Computed values

## A-type La2O3, H_i–V_O complex, charge +1, at a 6-fold site of O, D3d symmetry
RPBE at r2SCAN's lattice results
remark: the H fills the vacancy
⟨d(H–La)⟩ (defect H, 6 neighbors, 70-site cell, 1 k-point): 2.803 Å